Computed values

With SCAN, we obtain for cubic LiAg2Ge (lithium silver germanide) in Fm-3m a formation energy of -0.17 eV per atom.

Calculations on tetragonal Sr2AlNbO6 (strontium aluminum niobate) in P4/mmm with LAK (remark: doubtful: it includes the strain energy of another functional's geometry) yield a formation energy of -3.21 eV per atom.

With DFT-PBE, we obtain for In3Ga2AlSb6 in P3m1 (P3m1 order with 12% unlike pairs) (remark: doubtful: it includes the strain energy of another functional's geometry) a formation energy of -0.12 eV per atom.

With DFT (r2SCAN), we obtain for orthorhombic ordered Ge0.25Si0.75O2 in Cmmm (remark: doubtful: it includes the strain energy of another functional's geometry) a formation energy of -2.64 eV per atom.

Calculations on rhombohedral ordered SnS0.5Se0.5 in R-3m with DFT (r2SCAN) (remark: doubtful: it includes the strain energy of another functional's geometry) yield a formation energy of -0.40 eV per atom.

With DFT-PBEsol, we obtain for BaSrTa2O6 in Amm2 a formation energy of -2.82 eV per atom.

With revPBE, we obtain for V3Mn3Sn2 in Pm (remark: doubtful: it includes the strain energy of another functional's geometry) a formation energy of 0.05 eV per atom.

With DFT-PBEsol, we obtain for rhombohedral ordered Cd0.625Zn0.375S0.125Se0.875 in R3m a formation energy of -0.58 eV per atom.

With DFT-PBEsol, we obtain for cubic AsAuCl6K2 in Fm-3m a formation energy of -1.08 eV per atom.

Calculations on monoclinic Ge6SSe3Te2 in C2/m with r2SCAN+rVV10 yield a formation energy of -0.10 eV per atom.

Calculations on orthorhombic MoO6Te in Pmn21 with DFT-PBE (remark: doubtful: it includes the strain energy of another functional's geometry) yield a formation energy of -0.95 eV per atom.

Calculations on tetragonal intermetallic IrCo2Ni in P4/mmm with DFT (r2SCAN) (remark: not the ground state; doubtful: it includes the strain energy of another functional's geometry) yield a formation energy of 0.08 eV per atom.